Simulation summary

AlAs₃GaIn in I4mm by PET-MAD-S 1.6 (machine-learned potential) => elastic modulus C44 32.50 GPa, Poisson's ratio (Hill) 0.274, polycrystalline longitudinal elastic wave velocity vl 4.650 km/s, vt (polycrystal) 2.596 km/s, Debye temperature (elastic) 308.9 K
Hf4Fe4Cu2Rh2AlIn3 in Fmm2, -0.5% biaxial strain in the (001) plane by HSE06 hybrid DFT => magnetic moment per atom 0.33 Bohr magnetons per atom
Pt3Ag5 in Cmmm by r2SCAN meta-GGA => first-shell Pt bond distance (max.) 2.897 angstrom
Co₂MoSi₃Ti₃ in Amm2, ε_biax = -1% in the (001) plane by r2SCAN meta-GGA => theoretical Eg 0.00 eV